MnGeF4 (R-3m) | r²SCANh | largest spin moment on one atom: 4.528 μB
Mn₂BeSe₂Te (P3m1) | PBEsol+SOC (remark: not the ground state) | largest spin moment on one atom: 4.308 μB | largest orbital moment on one atom, in size: 0.013 μB
Ga₂Rh₃Mn (P3̄m1), spin spiral, turn angle 90° | rev-vdW-DF2 | largest spin moment on one atom: 3.570 μB
NiBaSe₂O₈ (R3̄) | DFT (PBEsol) | largest spin moment on one atom: 1.558 μB | median energy of the optical transitions: 7.892 eV